Simulation summary

ScTe5 [Fmm2] was studied in r²SCAN+rVV10, where its enthalpy of formation equals -0.49 eV/atom. cesium carbide (CsC₆) [P6₃/mmc, no. 194] was studied in r²SCAN+rVV10, where its enthalpy of formation equals -0.09 eV/atom. Within r²SCAN, scandium iridium gallium silicide (Sc₃IrGa₃Si₂) [P-62m, no. 189] is found to have an enthalpy of formation of -0.83 eV/atom. cadmium beryllium telluride (Cd₄BeTe₅) [Imm2, no. 44] was studied in r²SCAN, where its enthalpy of formation equals -0.52 eV/atom. Li2GeF6 [P-31m] was studied in r²SCAN+rVV10, where its enthalpy of formation equals -2.99 eV/atom. Within r²SCAN, Ta3WB4 [Amm2] is found to have an enthalpy of formation of -0.76 eV/atom. cesium potassium rhodium fluoride (Cs₂KRhF₆) [Fm-3m, no. 225] was studied in r²SCAN+rVV10, where its enthalpy of formation equals -2.71 eV/atom. Li2La2Ge3 [Cmcm] was studied in GGA-PBE, where its enthalpy of formation equals -0.73 eV/atom. Within r²SCAN, MgCu2-type ZrW₂ is found to have an enthalpy of formation of -0.14 eV/atom. Within r²SCAN, NaLaFeH6 [F-43m] is found to have an enthalpy of formation of -0.50 eV/atom. intermetallic LaIrGaSn₂ [P4/nmm, no. 129] was studied in r²SCAN, where its enthalpy of formation equals -0.62 eV/atom. Bi₂(TeO₃)₃ [P6₃/m, no. 176] was studied in r²SCAN, where its enthalpy of formation equals -1.10 eV/atom. LiSiBO₄ [I-4, no. 82] was studied in r²SCAN, where its enthalpy of formation equals -2.77 eV/atom. Within r²SCAN, intermetallic Dy₃Ni₆Ga₂ [Im-3m, no. 229] is found to have an enthalpy of formation of -0.56 eV/atom. Within r²SCAN+rVV10, magnesium tin iodide (MgSnI₄) [P-31m, no. 162] is found to have an enthalpy of formation of -0.86 eV/atom. Within r²SCAN, intermetallic AcPdBi₂ [P4/nmm, no. 129] is found to have an enthalpy of formation of -0.78 eV/atom. Within r²SCAN, barium silver sulfide (Ba₂Ag₆S₅) [P-1, no. 2] is found to have an enthalpy of formation of -0.83 eV/atom. Within r²SCAN, Ni₆GeSi₂ [P-62c, no. 190] is found to have an enthalpy of formation of -0.44 eV/atom. rubidium lead bromide (RbPbBr₃) [Pnma, no. 62] was studied in r²SCAN+rVV10, where its enthalpy of formation equals -1.46 eV/atom. Within r²SCAN, palladium zinc phosphide (Pd₈Zn₂P) [P4/mmm, no. 123] is found to have an enthalpy of formation of -0.43 eV/atom. full-Heusler Co₂HfSi was studied in r²SCAN, where its enthalpy of formation equals -0.57 eV/atom. zirconium tantalum telluride (ZrTaTe₄) [Cm, no. 8] was studied in r²SCAN+rVV10, where its enthalpy of formation equals -0.65 eV/atom. Within r²SCAN+rVV10, mercury gallium tantalum oxide (Hg₂GaTaO₆) [R-3, no. 148] is found to have an enthalpy of formation of -1.78 eV/atom. lithium silver oxide (LiAgO₂) [I4₁22, no. 98] was studied in r²SCAN+rVV10, where its enthalpy of formation equals -0.89 eV/atom.